DFT results

formula & space group & case & theory & remark & result \\
\hline
In$_{12}$Ir$_{6}$Sr & #166 & - & r²SCAN & - & V$_{zz}$(Ir) 4.78 ×10²¹ V/m²; quadrupole asymmetry parameter for iridium 0.50 \\
P6$_{4}$22 TaSi$_{2}$(0001) deposited on I4$_{1}$md NbAs(001) & - & - & r²SCAN+rVV10 & the work of separation and contact potential missed their lab checks & separation work 2.80 J/m^2; work function difference (film minus the substrate) -0.13 eV \\
InGaP$_{2}$(110)–Nb interface & - & - & r²SCAN & - & interfacial energy γ -0.85 J/m^2 \\
Co$_{6}$Sc$_{12}$Si & #204 & - & r²SCAN & - & bandwidth of spin-wave excitations 284 meV \\
La2AuAl3 & Fmmm & 197Au Mössbauer spectrum & r²SCAN & - & Mössbauer quadrupole splitting of gold 4.86 mm/s; V$_{zz}$(Au) 45.8 ×10²¹ V/m²; quadrupole asymmetry parameter for gold 0.01 \\
Ta4Nb3Co6 & R-3m & - & r²SCAN & - & slope of ln(magnetic moment) vs. ln(volume) 9.59; bulk modulus 188 GPa \\
1T-HfS$_{2}$ & #164 & - & r²SCAN+rVV10 and r²SCAN & - & hole effective mass including the polaron correction 1.3 m₀ \\
PtPd$_{3}$ & #65 & - & r²SCAN+SOC & - & MCA constant 0.59 MJ/m³; magnetic anisotropy energy (MAE) 0.055 meV per magnetic atom; anisotropy field 4.2 T; magnetic hardness parameter κ 2.44; theoretical limit of the magnetic energy product (BH)_max 25 kJ/m³ \\
BiOI/In2Se3-oct bilayer & - & - & r²SCAN+rVV10 with HSE06 band edges & - & E$_{c}$(top layer) - E$_{c}$(bottom layer) 0.511 eV \\
In$_{8}$As$_{7}$P & #216 & neutral In monovacancy, site 16e at 0.13 0.13 0.13, In-rich & r²SCAN+rVV10 & ends as As on In's site beside a vacancy of As & total moment difference (final − initial) 0.8 Bohr magnetons \\
Cs3Cu2HgCl9 & P-3m1 & - & r²SCAN+U+rVV10 & - & V$_{zz}$(Hg) -1.61 ×10²¹ V/m²; quadrupole asymmetry parameter for mercury 0.00; Hg quadrupolar coupling constant C$_{Q}$ (absolute value) 15.0 MHz; highest zero-field quadrupole resonance frequency of the Hg nuclei 7.51 MHz \\
GaAuPd$_{2}$Sc$_{4}$ & #166 & - & r²SCAN & - & V$_{zz}$(Au) 0.18 ×10²¹ V/m²; quadrupole asymmetry parameter for gold 0.00 \\
Ca2CdAs2 & Cmc21 & - & r²SCAN+SOC & - & intrinsic σ/τ along the a axis at 600 K 1.1e-05 ×10¹⁸ per Ω m s; undoped conductivity σ along lattice vector b divided by scattering time τ at 600 K 5.7e-06 ×10¹⁸ per Ω m s; intrinsic c-axis conductivity normalised by the relaxation time τ at 600 K 5.4e-06 ×10¹⁸ per Ω m s \\
Pt$_{2}$RhCo$_{5}$ & #107 & - & r²SCAN+SOC & - & orbital moment μ$_{L}$ of Rh for spins parallel to the c axis 0.032 Bohr magnetons; orbital moment μ$_{L}$ of Pt for spins parallel to the c axis 0.101 Bohr magnetons; m$_{orb}$(Rh) for M ∥ a 0.055 Bohr magnetons; m$_{orb}$(Pt) for M ∥ a 0.099 Bohr magnetons \\
FeCoMgO$_{4}$ & #91 & - & r²SCAN+U & - & effective mass of holes in the a–b plane 9.9 m₀; c-axis hole effective mass 5.2 m₀ \\
Nb$_{2}$Ba$_{6}$O$_{11}$ & #1 & hole transport & HSE06+SOC & The holes are so heavy that they may hop rather than move in bands, which the calculation assumes & maximum power factor divided by relaxation time at 300 K 6.0 ×10¹⁰ W/(m K² s); maximum power factor divided by relaxation time at 600 K 4.4 ×10¹⁰ W/(m K² s); maximum power factor divided by relaxation time at 900 K 4.0 ×10¹⁰ W/(m K² s) \\
Co4IrGa5 & P4/mmm & 193Ir Mössbauer spectrum & r²SCAN & - & Mössbauer quadrupole splitting of iridium 0.58 mm/s; V$_{zz}$(Ir) 3.77 ×10²¹ V/m²; quadrupole asymmetry parameter for iridium 0.00 \\
Pmc21 AlGaN2(100) [wurtzite (11-20)] on R-3m Bi2Te3(0001) & - & - & r²SCAN+rVV10 with HSE06 band edges & - & E$_{v}$(film) - E$_{v}$(substrate) -0.92 eV; E$_{c}$(film) - E$_{c}$(substrate) 3.38 eV \\
Fd$\bar{3}$m Bi$_{2}$Sn$_{2}$O$_{7}$(110) with a Fd$\bar{3}$m Gd$_{2}$Ti$_{2}$O$_{7}$(110) overlayer & - & - & r²SCAN+rVV10 with HSE06 band edges & 4f levels left out; this method missed its lab check & E$_{c}$(film) - E$_{c}$(substrate) 0.67 eV \\
AlInRh$_{2}$Fe$_{2}$Ti$_{2}$ & #115 & - & r²SCAN+SOC & - & orbital moment μ$_{L}$ of Fe for spins parallel to the c axis 0.053 Bohr magnetons; orbital moment μ$_{L}$ of Rh for spins parallel to the c axis 0.013 Bohr magnetons \\
AuPd$_{14}$Mg & #38 & - & r²SCAN & - & Au quadrupolar coupling constant C$_{Q}$ (absolute value) 166 MHz; highest zero-field quadrupole resonance frequency of the Au nuclei 83.6 MHz \\
AuIrRh$_{2}$ & #123 & 193Ir Mössbauer spectroscopy & r²SCAN & - & Mössbauer quadrupole splitting of iridium -0.93 mm/s; V$_{zz}$(Ir) -6.00 ×10²¹ V/m²; quadrupole asymmetry parameter for iridium 0.00 \\
C$_{6}$H$_{3}$ClN$_{3}$S$_{2}$Se$_{2}$ & #19 & - & r²SCAN+rVV10 & - & 2p orbital population per C atom (occupied states) 2.4; band center ε_2p − E$_{VBM}$ of occupied C states -6.98 eV; 1s orbital population per H atom (occupied states) 0.6; band center ε_1s − E$_{VBM}$ of occupied H states -6.97 eV; 2p orbital population per N atom (occupied states) 3.3; band center ε_2p − E$_{VBM}$ of occupied N states -5.55 eV \\
Na2Ni2NpS4 & C2/m & - & r²SCAN shifted to the HSE06 gap & - & absorption coefficient at 589 nm from direct transitions 13 per μm \\
Sr$_{6}$SbP$_{3}$ & #11 & - & HSE06+SOC & - & n$_{i}$(600 K) 2.2e+14 cm⁻³ \\
Ca$_{2}$Sr$_{7}$ & #162 & - & r²SCAN & - & volume 54 Å³ per atom \\
AlCo$_{3}$Sc$_{2}$ & #194 & - & r²SCAN & - & spin-wave stiffness coefficient 691 meV Å²; exchange stiffness 12 pJ/m \\
IrCu$_{2}$S$_{4}$ & #74 & 193Ir Mössbauer spectroscopy & r²SCAN & - & Mössbauer quadrupole splitting of iridium -2.37 mm/s; V$_{zz}$(Ir) -14.3 ×10²¹ V/m²; quadrupole asymmetry parameter for iridium 0.69 \\
I4$_{1}$md TaP(001) deposited on Fm$\bar{3}$m Pt(111) & - & - & r²SCAN+rVV10 & the work of separation and contact potential missed their lab checks & separation work 4.32 J/m^2 \\
PtAuS$_{2}$O$_{8}$ & #12 & - & r²SCAN & - & V$_{zz}$(Au) -23.9 ×10²¹ V/m²; quadrupole asymmetry parameter for gold 0.19; Au quadrupolar coupling constant C$_{Q}$ (absolute value) 317 MHz; highest zero-field quadrupole resonance frequency of the Au nuclei 159 MHz \\
PbAg$_{2}$GeS$_{4}$ & #40 & - & r²SCAN+SOC & The undoped crystal's own electrons and holes change the coefficient by 10 μV/K or more up to 10¹⁸ per cm³ at 900 K, and the second set's often at heavier doping and lower temperature too. Those values hang on the gap, and on giving electrons and holes the same relaxation time. r2SCAN usually makes a gap too narrow & undoped b-axis Seebeck coefficient at 600 K 12 μV/K \\
OsReV$_{6}$ & #123 & 189Os Mössbauer spectroscopy & r²SCAN & - & e²qQ for Os 0.28 mm/s; V$_{zz}$(Os) 0.40 ×10²¹ V/m²; quadrupole asymmetry parameter for osmium 0.00 \\